Computed values

With DFT (r2SCAN), we obtain for In3AlO6 (indium aluminum oxide) (R-3, rhombohedral) a mean static relative permittivity εs of 10.6, an average polar phonon energy of 75 meV and a mean energy of the phonon modes ⟨Eph⟩ of 46 meV.

With DFT (r2SCAN), we obtain for chalcopyrite InAlAs2 (I-42d, tetragonal) a mean static relative permittivity εs of 12.2, an average polar phonon energy of 33 meV and a mean energy of the phonon modes ⟨Eph⟩ of 24 meV.

With DFT (r2SCAN), we obtain for Ga7AlP8 (gallium aluminum phosphide) (F-43m, cubic) a mean static relative permittivity εs of 11.2, an average polar phonon energy of 50 meV and a mean energy of the phonon modes ⟨Eph⟩ of 32 meV.

Calculations on Sr2BN2F (Pnma, orthorhombic) with DFT (r2SCAN) yield a mean static relative permittivity εs of 9.8, an average polar phonon energy of 49 meV and a mean energy of the phonon modes ⟨Eph⟩ of 47 meV.

With DFT (r2SCAN), we obtain for Ga3AlN4 (gallium aluminum nitride) (Cm, monoclinic) a mean static relative permittivity εs of 9.3, an average polar phonon energy of 96 meV and a mean energy of the phonon modes ⟨Eph⟩ of 56 meV.

With DFT (r2SCAN), we obtain for Sc6WO12 (scandium tungsten oxide) (R-3, rhombohedral) a mean static relative permittivity εs of 27.2, an average polar phonon energy of 79 meV and a mean energy of the phonon modes ⟨Eph⟩ of 47 meV.

With DFT (r2SCAN), we obtain for wurtzite ZnTe a mean static relative permittivity εs of 9.9, an average polar phonon energy of 26 meV and a mean energy of the phonon modes ⟨Eph⟩ of 16 meV. In the lab, ZnTe (zincblende) shows a static permittivity of 10.1 (unclamped).

With DFT (r2SCAN), we obtain for In7GaP8 (F-43m) a mean static relative permittivity εs of 12.5, an average polar phonon energy of 43 meV and a mean energy of the phonon modes ⟨Eph⟩ of 26 meV.

With DFT (r2SCAN), we obtain for GeSi3O8 (P3221, trigonal) a mean static relative permittivity εs of 4.8, an average polar phonon energy of 92 meV and a mean energy of the phonon modes ⟨Eph⟩ of 66 meV.

Calculations on Y6MoO12 (yttrium molybdenum oxide) (R-3, rhombohedral) with DFT (r2SCAN) yield a mean static relative permittivity εs of 26.7, an average polar phonon energy of 69 meV and a mean energy of the phonon modes ⟨Eph⟩ of 42 meV.

With DFT (r2SCAN), we obtain for Mg3MoN4 (magnesium molybdenum nitride) (Pmn21, orthorhombic) a mean static relative permittivity εs of 9.5, an average polar phonon energy of 85 meV and a mean energy of the phonon modes ⟨Eph⟩ of 53 meV.

With DFT (r2SCAN), we obtain for takedaite (Ca3(BO3)2) a mean static relative permittivity εs of 10.2, an average polar phonon energy of 62 meV and a mean energy of the phonon modes ⟨Eph⟩ of 59 meV.